Simulation summary

formula	space group	system	theory	result
Sc₂SeS₂	Immm	-	r2SCAN+rVV10	mass density 3.44 g/cm³; energy above the lowest-energy combination of other phases 16 meV atom⁻¹; E_coh per atom 5.58 eV/atom
ZrBiYPbO₆	P1	-	HSE06 hybrid DFT	calculated direct gap E_g^dir 3.17 eV
InNbCs₄P₄	I222	-	HSE06 hybrid DFT	calculated band gap E_g 1.57 eV
Cs6SBr	C2/m	(11-2) surface	r2SCAN+rVV10	surface energy σ 0.14 J/m2